Computed values

At the r2SCAN+D3(BJ) level, trigonal InSc₂N₃ [P-3m1] ((0001) in-plane biaxial strain of +3%) shows a static dielectric constant of 51.8.

At the PET-OMat-S (machine-learned potential) level, rhombohedral Nb₃BaO₆ [R3m] (+0.5% uniaxial strain parallel to [0001]) shows an energy relative to the unstrained structure of 0.264 meV atom⁻¹ and a uniaxial stress σ (positive in tension) of 1.288 GPa.

According to DFT-LDA, rhombohedral NbZrO₄ [R-3m] (remark: doubtful: it includes the strain energy of another functional's geometry) has a ΔE_f of -3.27 eV/atom.

At the GFN1-xTB (tight binding) level, rhombohedral ordered InP₀.₆As₀.₄ [R3m] shows a min. optical phonon freq. at Γ (imag. as negative) of 17.15 cm-1.

According to LAK, rhombohedral CuCo [R-3m] has a ΔE_f of 0.07 eV/atom.

According to DFT (PBEsol), SrCa2F6 [P-3m1] (-1.2% biaxial strain in the (0001) plane) has a calculated lowest direct band-gap energy E_dir of 7.286 eV.

At the DFT (PBE) level, TaSi3C2Ge2 [Pm] shows a DOS near E_F (about ±0.2 eV) of 0.322 states/eV per atom.

According to DFT (PBE), MgCdTe2 [P3m1] has a calculated lowest direct band-gap energy E_dir of 1.474 eV.

At the PBE+D3(BJ) level, W3VS8 [P-6m2] shows a DOS near E_F (about ±0.4 eV) of 0.153 states/eV per atom, a degree of spin polarisation around E_F of -23.58 % and a highest spin magnetic moment among all atomic sites of 0.719 μB.

At the DFT (PBE) level, tetragonal Al₂FeMn [P4/mmm] (-1% uniaxial strain parallel to [100]) shows a DOS near E_F (about ±0.2 eV) of 0.778 states/eV per atom, an average electron speed at the Fermi level of 2.692 10⁵ m/s, a degree of spin polarisation around E_F of -59.53 % and a highest spin magnetic moment among all atomic sites of 2.221 μB.

According to DFT-LDA, MnNBr [P-6m2] (remark: not the ground state) has a volume per atom of 16.6 Å3/atom.

At the LAK level, Hf2Ni2GeSi3 [Pm] shows a DOS near E_F (about ±0.2 eV) of 0.471 states/eV per atom.